Computed values

## monoclinic C2 O4 Tl2 [No. 14]
HSE results
calculated direct gap E$_g$^dir: 4.00 eV

## orthorhombic Cd2 Pd1 [No. 62]
r²SCAN results
calculated bandgap: 0.00 eV

## orthorhombic Al1 Ge1 Y1 [No. 63]
r²SCAN results
net magnetization: 0.00 μB/atom

## trirutile MgTa$_2$O$_6$
HSE results
ΔE$_f$: -2.97 eV/atom

## monoclinic As1 Na1 [No. 14], gap: G0W0, wavelength: 589, thickness: 100
r2SCAN with independent particles and G0W0's gap, where absorption reaches 1 per μm results
remark: by direct transitions alone, 0.06 eV above the indirect gap
optical absorption edge taken at α = 1 μm⁻¹: 1.48 eV

## triclinic F14 Hg7 O1 Sb2 [No. 1]
r²SCAN results
mass per unit volume: 6.78 g/cm^3
decomposition energy ΔE$_d$ (compound minus competing phases): 13 meV atom⁻¹
atomisation energy per atom: 2.76 eV/atom

## hexagonal As1 Ba2 Cl1 [No. 194]
r2SCAN+rVV10 results
bulk modulus B: 31 GPa

## hexagonal Ge1 Li2 O3 [No. 169]
r2SCAN, for one domain at 0 K results
magnitude of the longitudinal piezoelectric coefficient d$_{33}$ along c: 16.7 pC/N